| formula | system | theory | remark | energy to transfer that O atom into the electrode [eV] |
|---|---|---|---|---|
| short-circuited CoSi2(001)/Hf0.5Zr0.5O2(001)/CoSi2(001) capacitor with a ferroelectric Pca2_1 film and Co-terminated electrodes | 8 cation planes thick, ordered alloy, fluorite-type CoSi2 strained to fit the film, abrupt single-domain model, polarization counted from cubic fluorite, polarized from bottom to top, with one O moved from the film's outermost layer into the electrode at the bottom interface, one per 53 Å², neutral cell | RPBE on r²SCAN+rVV10 geometries | not checked against measurements; the electrode is strained by up to 5.1%; an unfinished lab check has two electrodes in the wrong order | 2.95 |
| a shorted capacitor of polar (Pca21) Hf0.5Zr0.5O2 (001) between Pt(110) electrodes | 8 cation planes thick, ordered alloy, fcc Pt strained to fit the film, abrupt single-domain model, polarization counted from cubic fluorite, polarized from bottom to top, with one O moved from the film's outermost layer into the electrode at the bottom interface, one per 79 Å², neutral cell | PBEsol on r²SCAN+rVV10 geometries | not checked against measurements; the electrode is strained by up to 5.7%; an electrode reconstructed; the defect is spread over several sites; an unfinished lab check has two electrodes in the wrong order | 2.52 |
| ferroelectric orthorhombic (Pca2_1) Hf0.5Zr0.5O2(001) sandwiched between CoAl(110) electrodes under short-circuit conditions | 8 cation planes thick, ordered alloy, CsCl-type CoAl strained to fit the film, abrupt single-domain model, polarization counted from cubic fluorite, polarized from bottom to top, with one O moved from the film's outermost layer into the electrode at the top interface, one per 79 Å², neutral cell | PBEsol with a finer k-mesh on r²SCAN+rVV10 geometries | not checked against measurements; the electrode is strained by up to 6.9%; an unfinished lab check has two electrodes in the wrong order | 2.69 |